Simulation summary

Calculations on trigonal Li3Ga2C3 in P-3m1, trigonal with r2SCAN+rVV10 yield a ρ_calc of 3.26 g/cc, a cohesive energy of 4.41 eV per atom and a DOS at the Fermi level of 0.224 per eV per atom.
Calculations on monoclinic In2Se3 in Cc, monoclinic with r2SCAN+rVV10 yield a ρ_calc of 5.33 g/cc, a decomposition energy (negative if stable) of 9 meV atom⁻¹ and a cohesive energy of 3.34 eV per atom. In the lab, In2Se3 (hexagonal) shows a density of 5.8 g/cm³ (298 K). In the lab, In2Se3 (phase not stated) shows a cohesive energy of 3.05 eV per atom (heats of formation).
Calculations on tetragonal ordered InAs0.5P0.5 in I-42d, tetragonal with r2SCAN+rVV10 yield a ρ_calc of 5.21 g/cc, a decomposition energy (negative if stable) of 2 meV atom⁻¹ and a cohesive energy of 3.33 eV per atom.
With r2SCAN+rVV10, we obtain for orthorhombic TaVO5 in Pnma, orthorhombic a ρ_calc of 4.53 g/cc, a decomposition energy (negative if stable) of -11 meV atom⁻¹ and a cohesive energy of 6.76 eV per atom.
Calculations on Cr7C5 in Cmcm with r²SCAN yield a ρ_calc of 6.15 g/cc, a decomposition energy (negative if stable) of 54 meV atom⁻¹, a cohesive energy of 5.16 eV per atom and a DOS at the Fermi level of 0.32 per eV per atom.
With r2SCAN+rVV10, we obtain for cubic RhBi3 in Im-3, cubic a ρ_calc of 10.77 g/cc, a cohesive energy of 3.54 eV per atom and a DOS at the Fermi level of 0.06 per eV per atom. As measured, RhBi3 (β) has a density of 11 g/cm³ (metastable phase, X-ray).
Calculations on orthorhombic SrLaInSeS3 in Pmc2_1, orthorhombic with r2SCAN+rVV10 yield a ρ_calc of 4.79 g/cc, a decomposition energy (negative if stable) of 47 meV atom⁻¹ and a cohesive energy of 4.82 eV per atom.
With r²SCAN, we obtain for tetragonal Nb in P4_2/mnm, tetragonal a ρ_calc of 8.34 g/cc, a decomposition energy (negative if stable) of 79 meV atom⁻¹, a cohesive energy of 6.35 eV per atom and a DOS at the Fermi level of 1.02 per eV per atom. When Nb (Im-3m) is measured, the cohesive energy is 7.57 eV per atom (tabulated as surface binding energy, taken equal to cohesive energy). When Nb (cubic, Im-3m) is measured, the density is 8.57 g/cm³ (298 K).
With r²SCAN, we obtain for monoclinic Sr2BiRuO6 in C2/m, monoclinic a ρ_calc of 6.75 g/cc, a decomposition energy (negative if stable) of 35 meV atom⁻¹ and a cohesive energy of 4.95 eV per atom.
Calculations on triclinic Cu2Ga2Al4TeS9 in P1, triclinic with r²SCAN yield a ρ_calc of 3.46 g/cc, a decomposition energy (negative if stable) of 50 meV atom⁻¹ and a cohesive energy of 4.07 eV per atom.
With r²SCAN, we obtain for monoclinic Zn4(NH2)2ClF5 in Pm, monoclinic a ρ_calc of 3.47 g/cc, a decomposition energy (negative if stable) of 35 meV atom⁻¹ and a cohesive energy of 3.41 eV per atom.
Calculations on orthorhombic TiV2C in Cmcm, orthorhombic with r²SCAN yield a ρ_calc of 5.87 g/cc, a decomposition energy (negative if stable) of 85 meV atom⁻¹, a cohesive energy of 5.85 eV per atom and a DOS at the Fermi level of 0.69 per eV per atom.
Calculations on Sr2Pb3O8 in C2/m with r²SCAN yield a ρ_calc of 7.20 g/cc, a decomposition energy (negative if stable) of -2 meV atom⁻¹ and a cohesive energy of 4.39 eV per atom.
Calculations on hexagonal ThCoAlH2 in P6_3/mmc, hexagonal with r²SCAN yield a ρ_calc of 8.28 g/cc, a decomposition energy (negative if stable) of 113 meV atom⁻¹, a cohesive energy of 4.22 eV per atom and a DOS at the Fermi level of 0.45 per eV per atom.
With r²SCAN, we obtain for monoclinic La48Ni15C in Cm, monoclinic (spin-paired calculation) a ρ_calc of 6.48 g/cc, a cohesive energy of 4.31 eV per atom and a DOS at the Fermi level of 1.066 per eV per atom.
With r2SCAN+rVV10, we obtain for trigonal TaTe2 in P-3, trigonal (spin-paired calculation) a ρ_calc of 8.83 g/cc and a DOS at the Fermi level of 0.422 per eV per atom. Experimentally, TaTe2 (phase not stated) has a density of 9.4 g/cm³ (monoclinic).
Calculations on orthorhombic RbNi15N3 in Cmmm, orthorhombic with r²SCAN yield a ρ_calc of 7.06 g/cc, a decomposition energy (negative if stable) of 76 meV atom⁻¹, a cohesive energy of 4.43 eV per atom and a DOS at the Fermi level of 0.74 per eV per atom.
With r2SCAN+rVV10, we obtain for tetragonal MgCdSi2As4 in I-4, tetragonal a ρ_calc of 4.38 g/cc, a decomposition energy (negative if stable) of -2 meV atom⁻¹ and a cohesive energy of 3.43 eV per atom.
With r2SCAN+rVV10, we obtain for SnPBr in P41 a ρ_calc of 4.30 g/cc, a decomposition energy (negative if stable) of 66 meV atom⁻¹ and a cohesive energy of 3.21 eV per atom.
Calculations on tetragonal La4AlBiTe2 in P4/mmm, tetragonal with r²SCAN yield a ρ_calc of 6.25 g/cc, a decomposition energy (negative if stable) of 63 meV atom⁻¹, a cohesive energy of 4.58 eV per atom and a DOS at the Fermi level of 0.45 per eV per atom.
With r2SCAN+rVV10, we obtain for orthorhombic Lu2ZnSe4 in Pnma, orthorhombic a ρ_calc of 6.79 g/cc, a decomposition energy (negative if stable) of 25 meV atom⁻¹ and a cohesive energy of 4.80 eV per atom.
With r2SCAN+rVV10, we obtain for hexagonal Sc2Zr3ZnSb3 in P6_3/mcm, hexagonal a ρ_calc of 7.04 g/cc, a decomposition energy (negative if stable) of 34 meV atom⁻¹, a cohesive energy of 4.89 eV per atom and a DOS at the Fermi level of 0.46 per eV per atom.
Calculations on monoclinic Cs2Ir5O10 in P2_1/m, monoclinic with r²SCAN yield a ρ_calc of 7.89 g/cc, a decomposition energy (negative if stable) of 55 meV atom⁻¹, a cohesive energy of 4.83 eV per atom and a DOS at the Fermi level of 0.66 per eV per atom.
Calculations on hexagonal Hf4Ta2Sn3C4 in P6_3/mmc, hexagonal with r²SCAN yield a ρ_calc of 11.95 g/cc, a decomposition energy (negative if stable) of 64 meV atom⁻¹, a cohesive energy of 6.98 eV per atom and a DOS at the Fermi level of 0.25 per eV per atom.